TiIrSi in Pnma, neutral V_{Si} defect, 24-atom cell, from the pure elements | DFT-PBEsol | formation energy: 3.59 eV
Y5Si3 in I4/mcm, neutral Si vacancy (10-fold site), 32-atom cell, Y-rich | DFT-PBEsol (remark: doubtful: it relaxed to a cell whose proportions differ from the given one's by over 8%) | formation energy: 1.41 eV
Ba2PtCuSb2 in P-6m2, neutral V_{Cu} defect, 24-atom cell, from the pure elements | DFT (r2SCAN) | formation energy: 0.58 eV
Rb4CuSi2O7 in P-1, neutral Rb_{i} defect, 28-atom cell, from the pure elements | DFT-PBEsol | formation energy: -0.07 eV
CrTi3C3N in Cm, neutral C vacancy (site 1 of 3), 32-atom cell, from the pure elements | DFT (r2SCAN) (remark: doubtful: it includes the strain energy of another functional's geometry) | formation energy: 1.47 eV
InGa4AsSb4 in Cm, neutral As-on-Ga antisite (site 4 of 4), 30-atom cell, from the pure elements | vdW-DF-C09 (remark: doubtful: it includes the strain energy of another functional's geometry) | formation energy: 1.35 eV
LaNiO6At in P312, neutral F interstitial, 27-atom cell, from the pure elements | DFT (r2SCAN) | formation energy: -1.77 eV
Sr2Pd4GeBi3 in P-4m2, neutral Pd-on-Bi antisite (5-fold site), 30-atom cell, from the pure elements | r²SCAN+SOC (remark: doubtful: it includes the strain energy of another functional's geometry) | formation energy: 1.41 eV
V5P3 in P6_3/mcm, neutral v_{V} defect (15-fold site), 32-atom cell, P-rich | r²SCAN+D3(BJ) | formation energy: 0.57 eV
Ti2Nb3CN4 in P-6m2, neutral V_{Nb} defect (site 2 of 2), 40-atom cell, from the pure elements | DFT-PBEsol | formation energy: 3.84 eV
HfCu2Al in P6_3/mmc, neutral Cu_{i} defect, 32-atom cell, from the pure elements | DFT (r2SCAN) | formation energy: 0.27 eV
Pd2Au8Al in P-1, neutral Au vacancy (site 4 of 4), 33-atom cell, from the pure elements | DFT-PBEsol | formation energy: 0.64 eV